Compound & Space group & System & Theory & Remark & Axial ⁹¹Zr hyperfine coupling b (A∥ = a + 2b) [MHz] \\
\hline
monoclinic ZrO₂ & - & Cl–Ta complex (Cl_O–Ta_Zr), charge 0, spin 1, on the O site with 3 Zr at a mean 2.09 Å, about C1 symmetry, nucleus: Zr with 7 O at 2.05 to 2.28 Å, 3.19 Å from the atom with the most spin & DD-PBE0 on HSE06 geometries & hardly checked against measurements for such a metal; the isotropic part lacks core polarization & -1.06 \\
ordered Hf₀.₅Zr₀.₅O₂ & Pc, monoclinic & Al–Sc complex (Al_Zr–Sc_Hf), polar orthorhombic phase, Hf and Zr in alternate (001) planes, charge -1, spin 1/2, about C1 symmetry, nucleus: Zr with 7 O at 2.01 to 2.41 Å, 2.41 Å from the atom with the most spin & hybrid DFT (HSE06) & this charge is never the stable one; the isotropic part lacks core polarization & 0.26 \\